Cu2Al (I4/mmm) was studied in vdW-DF3-opt2, where its V/N equals 12 A^3/atom.
Within HSE06, BaTa2O6 (P-31m) is found to have an enthalpy of formation of -3.1 eV/atom.